Simulation summary

[r2SCAN+rVV10] H–Si(100)(2×1) with one Si–H bond per dimer atom, band of the wag of CH2 bonded to C and Si (mixed with the rock of CH3 bonded to C; one mode per cell) at the reacting site after the step Si-H* + Si(nPr)(OMe)3 → Si-Si(nPr)(OMe)2* + MeOH, cell area 1.2 nm² (remark: not checked against measurements; this method's intensities are noisy on Si and Ge, and weak ones by twofold or more; the product may have lower forms): integrated IR absorption intensity per cell, polarised along the surface normal = 0.0 km/mol
[rev-vdW-DF2] α-cristobalite SiO2(101) with 4.9 Si-CH3 per nm², band of the umbrella of CH3 bonded to Si (mixed with the Si-C stretch of CH3 bonded to Si; 8 modes per cell), cell area 1.6 nm² (remark: not checked against measurements): integrated IR absorption intensity per cell, polarised along the surface normal = 140 km/mol